{"compound": "Pd5Al3", "space_group": "#55", "system": "r2SCAN structure, axes c < a < b", "method": "LAK + Boltzmann transport with a constant relaxation time", "remark": "the same calculation in r2SCAN missed its lab check on Hall coefficients for a constant mean free path; a component's sign depends on the scattering that is assumed", "ordinary weak-field Hall coefficient at 295 K (negative if electron-like) (field along a) [×10⁻¹⁰ m³/C]": 0.271, "ordinary weak-field Hall coefficient at 295 K (negative if electron-like) (field along b) [×10⁻¹⁰ m³/C]": -1.67, "ordinary weak-field Hall coefficient at 295 K (negative if electron-like) (field along c) [×10⁻¹⁰ m³/C]": -3.09, "ordinary weak-field Hall coefficient at 295 K (negative if electron-like) (averaged over directions) [×10⁻¹⁰ m³/C]": -1.50}
{"compound": "LuNi", "space_group": "#62", "system": "r2SCAN structure, axes b < c < a", "method": "r2SCAN + Boltzmann transport with a constant mean free path", "remark": "this method missed its lab check; a component's sign depends on the scattering that is assumed; the bands' parts of the mean Hall coefficient nearly cancel, so unequal scattering could change even its sign; so anisotropic that a polycrystal's value can lie far from the mean", "ordinary weak-field Hall coefficient at 295 K (negative if electron-like) (field along a) [×10⁻¹⁰ m³/C]": -0.221, "ordinary weak-field Hall coefficient at 295 K (negative if electron-like) (field along b) [×10⁻¹⁰ m³/C]": 0.291, "ordinary weak-field Hall coefficient at 295 K (negative if electron-like) (field along c) [×10⁻¹⁰ m³/C]": 1.40, "ordinary weak-field Hall coefficient at 295 K (negative if electron-like) (averaged over directions) [×10⁻¹⁰ m³/C]": 0.490}
{"compound": "C40 tantalum disilicide", "space_group": "#180", "system": "r2SCAN structure", "method": "r2SCAN + spin-orbit coupling + Boltzmann transport with a constant mean free path", "remark": "the same calculation in r2SCAN missed its lab check; the mean Hall coefficient's sign depends on the scattering that is assumed", "ordinary weak-field Hall coefficient at 295 K (negative if electron-like) (field along a) [×10⁻¹⁰ m³/C]": 1.35, "ordinary weak-field Hall coefficient at 295 K (negative if electron-like) (field along c) [×10⁻¹⁰ m³/C]": 2.74, "ordinary weak-field Hall coefficient at 295 K (negative if electron-like) (averaged over directions) [×10⁻¹⁰ m³/C]": 1.82}
{"compound": "CeCo4B4-type LuRh4B4", "system": "r2SCAN structure", "method": "LAK + Boltzmann transport with a constant mean free path", "remark": "the same calculation in r2SCAN missed its lab check", "ordinary weak-field Hall coefficient at 295 K (negative if electron-like) (field along a) [×10⁻¹⁰ m³/C]": -0.673, "ordinary weak-field Hall coefficient at 295 K (negative if electron-like) (field along c) [×10⁻¹⁰ m³/C]": -2.66, "ordinary weak-field Hall coefficient at 295 K (negative if electron-like) (averaged over directions) [×10⁻¹⁰ m³/C]": -1.33}
{"compound": "LaRh2B2C", "space_group": "#139", "system": "r2SCAN structure", "method": "PBEsol + Boltzmann transport with a constant relaxation time", "remark": "the same calculation in r2SCAN missed its lab check on Hall coefficients for a constant mean free path", "ordinary weak-field Hall coefficient at 295 K (negative if electron-like) (field along a) [×10⁻¹⁰ m³/C]": 0.807, "ordinary weak-field Hall coefficient at 295 K (negative if electron-like) (field along c) [×10⁻¹⁰ m³/C]": 1.36, "ordinary weak-field Hall coefficient at 295 K (negative if electron-like) (averaged over directions) [×10⁻¹⁰ m³/C]": 0.993}
{"compound": "Ca5Pd2", "space_group": "#15", "system": "r2SCAN structure, axes b < c < a", "method": "PBEsol + Boltzmann transport with a constant relaxation time", "remark": "the same calculation in r2SCAN missed its lab check on Hall coefficients for a constant mean free path", "ordinary weak-field Hall coefficient at 295 K (negative if electron-like) (averaged over directions) [×10⁻¹⁰ m³/C]": -2.93}
{"compound": "Sr10Al4Si6O", "space_group": "#71", "system": "r2SCAN structure, axes a < b < c", "method": "r2SCAN + spin-orbit coupling + Boltzmann transport with a constant mean free path", "remark": "the same calculation in r2SCAN missed its lab check; the mean Hall coefficient's sign depends on the scattering that is assumed; so anisotropic that a polycrystal's value can lie far from the mean; numerically unsure, as it hardly conducts in one direction", "ordinary weak-field Hall coefficient at 295 K (negative if electron-like) (field along a) [×10⁻¹⁰ m³/C]": 369, "ordinary weak-field Hall coefficient at 295 K (negative if electron-like) (field along b) [×10⁻¹⁰ m³/C]": 0.323, "ordinary weak-field Hall coefficient at 295 K (negative if electron-like) (field along c) [×10⁻¹⁰ m³/C]": 8.03, "ordinary weak-field Hall coefficient at 295 K (negative if electron-like) (averaged over directions) [×10⁻¹⁰ m³/C]": 126}
{"compound": "Cu3Au-type NaPb3", "system": "r2SCAN structure", "method": "PBEsol + Boltzmann transport with a constant mean free path", "remark": "the same calculation in r2SCAN missed its lab check", "ordinary weak-field Hall coefficient at 295 K (negative if electron-like) [×10⁻¹⁰ m³/C]": -0.837}